At the PBEsol on HSE06 geometries level, silicon-site arsenic complexed with silicon-site boron (As_{Si}–B_{Si}) in low quartz (SiO₂) (charge -1, spin 1/2, about C1 symmetry, nucleus: O with 1 Si at 1.60 Å and 1 As at 1.89 Å, 1.89 Å from the atom with the most spin) (remark: this charge is never the stable one) shows an isotropic ¹⁷O HFCC of -138 MHz, an axial component of the ¹⁷O hyperfine tensor, (A∥ − A_iso)/2 of -34.1 MHz, a nuclear quadrupole coupling constant of ¹⁷O of -5.37 MHz and a net spin within the atom's Voronoi cell of 0.213 electrons.
At the HSE06 hybrid DFT level, hafnium-site iron (Fe_{Hf}) in monoclinic HfO₂ (charge -2, spin 2, about C1 symmetry, nucleus: O with 2 Hf at 1.96 to 2.05 Å and 1 Fe at 2.09 Å, 2.09 Å from the atom with the most spin) shows an isotropic ¹⁷O HFCC of -10.8 MHz, an axial component of the ¹⁷O hyperfine tensor, (A∥ − A_iso)/2 of -1.83 MHz, a nuclear quadrupole coupling constant of ¹⁷O of 0.47 MHz, an EFG asymmetry parameter η of 0.23, a net spin within the atom's Voronoi cell of 0.039 electrons and a s-projected spin magnetization within the atom's PAW sphere of 0.005 electrons.